Computed values

Q: What does DFT-r2SCAN give for substitutional Ni on the Si site (Ni_Si) (site 8 of 8) in Hf3W2Ti3Si8 (Pm) (1 in 16) (remark: doubtful: the cell may not be fully relaxed)?
A: The unit-cell parameter a is 6.568 Å, the cell length b is 3.681 Å, the c-axis length is 10.12 Å, the mean dopant–neighbour distance over the 9 closest atoms is 2.569 Å and the volume change per atom is -0.225 %.

Task: estimate the DFT-r2SCAN result for substitutional Al on the Zn site (Al_Zn) (site 1 of 3) in MgZnO2 (P3m1) (11.1% Al).
Answer: unit-cell parameter a 3.260 Å, c-axis length 15.43 Å, mean dopant–neighbour distance over the 4 closest atoms 1.793 Å and volume change per atom 0.041 %

Measurements on Ga (alpha (A11), Cmce) find a density of 5.91 g/cm³.
Task: estimate the DFT-r2SCAN result for gallium-III (I4/mmm).
Answer: unit-cell parameter a 2.810 Å, c-axis length 4.520 Å, crystal density 6.489 g cm⁻³, average distance from each atom to its closest neighbor 2.810 Å and separation of the closest pair of atoms 2.810 Å

Task: estimate the DFT-PBEsol result for Ca5Cu2In (Fmmm).
Answer: unit-cell parameter a 11.04 Å, cell length b 11.06 Å and c-axis length 14.50 Å